In₂ZnPdIr₂Ti₂Hf (#38) by MS2 (remark: doubtful: it includes the strain energy of another functional's geometry) → mixing energy relative to Ti₃Ir₂PdZnIn₂ and Hf₃Ir₂PdZnIn₂ in the Amm2 structure 10.67 meV per atom